DFT results

trigonal Cs4WTeO6 (P3) by DFT-LDA (remark: doubtful) => hole mass (harmonic mean over directions) 1.252 m_e
Ca3Ga2N4 (C2/c), on the lattice of Ca3Al2N4 by DFT (PBE) => hole mass (harmonic mean over directions) 0.550 m_e
trigonal CdMgTe2 (P3m1) by DFT-LDA => hole mass (harmonic mean over directions) 0.289 m_e
hexagonal La2BiAlO6 (P-6m2) by optB88-vdW => hole mass (harmonic mean over directions) 0.932 m_e
rutile SnO2 by DFT (PBEsol) => hole mass (harmonic mean over directions) 1.388 m_e
orthorhombic KAlZr2O6 (Amm2) by DFT (PBEsol) (remark: doubtful) => hole mass (harmonic mean over directions) 2.424 m_e
rhombohedral MgZn4S3Se2 (R3m), under biaxial strain of -0.8% in the (0001) plane by rSCAN => hole mass (harmonic mean over directions) 0.418 m_e
orthorhombic Cu2InGaO4 (Pnnm) by GLLB-SC (remark: doubtful) => hole mass (harmonic mean over directions) 2.780 m_e
trigonal GeBiSb3Te7 (P3m1) by rev-vdW-DF2 (remark: doubtful: the gap is so narrow that the bands may be inverted) => hole mass (harmonic mean over directions) 0.052 m_e
monoclinic Ga7AlP3As5 (Pm), under biaxial strain of +1% in the (001) plane by DFT (PBEsol) => hole mass (harmonic mean over directions) 0.141 m_e, energy relative to the unstrained cell 2.131 meV/atom, mean in-plane stress, positive in tension 1.661 GPa
orthorhombic InGaAlN3 (Imm2) by DFT (PBE) => hole mass (harmonic mean over directions) 0.341 m_e, shear modulus (Hill average) 83.93 GPa, Young's modulus (Hill average) 213.7 GPa, Poisson's ratio (Hill average) 0.273, Vickers hardness (empirical estimate) 12.67 GPa
rhombohedral Al5B2As7 (R3m) by SCAN => hole mass (harmonic mean over directions) 0.219 m_e
rhombohedral BiIn2GaO6 (R3) by DFT (PBEsol) => hole mass (harmonic mean over directions) 1.951 m_e
alpha-Si3N4, +1% biaxial strain in (0001), no Poisson relaxation by DFT (PBEsol) => hole mass (harmonic mean over directions) 1.348 m_e
TlI, ultrathin sheet by DFT (PBE) => hole mass (harmonic mean over directions) 0.344 m_e
monoclinic Ga4PAs3 (Cm) by LAK => hole mass (harmonic mean over directions) 0.187 m_e
tetragonal Ga2Al2PAs3 (P-4m2), +1% biaxial strain in (001), no Poisson relaxation by DFT-LDA => hole mass (harmonic mean over directions) 0.160 m_e
2H-CuScO2 by DFT (PBEsol) (remark: doubtful) => hole mass (harmonic mean over directions) 2.003 m_e
tetragonal CaZrO2I2 (P4mm), at 1 gigapascals by DFT-LDA (remark: doubtful) => hole mass (harmonic mean over directions) 0.656 m_e
CdZn2S3 (P3m1), -3.6% uniaxial strain along [1-100] by RPBE => hole mass (harmonic mean over directions) 0.551 m_e
wurtzite AlP (P63mc), -1.2% biaxial strain in the (11-20) plane by r2SCAN meta-GGA => hole mass (harmonic mean over directions) 0.474 m_e, energy relative to the unstrained cell 3.436 meV/atom, mean in-plane stress, positive in tension -2.240 GPa
LuZn3PAs2 (P-6m2), -0.5% uniaxial strain along [0001] by DFT-LDA (remark: doubtful) => hole mass (harmonic mean over directions) 0.242 m_e
rhombohedral B5P3Sb2 (R3m) by r2SCAN meta-GGA => hole mass (harmonic mean over directions) 0.260 m_e
MoSe2, ultrathin sheet by DFT (PBEsol) => hole mass (harmonic mean over directions) 0.640 m_e, mean in-plane Young's modulus of the sheet 113.5 N/m